Within rev-vdW-DF2, the CH3C adsorbate on Ir(100) is found to have a shortest C-Ir distance (adsorbate C, surface Ir) of 2.17 Å, a C–C bond length in the adsorbate of 1.51 Å and a C-H bond length of the adsorbed species of 1.10 Å.